Calculations on orthorhombic VAlB (Cmcm) with PBEsol yield a Debye temperature from elastic constants of 826.9 K. Calculations on rhombohedral AgAuSn (R3m) with PBEsol yield a Debye temperature from elastic constants of 158.2 K.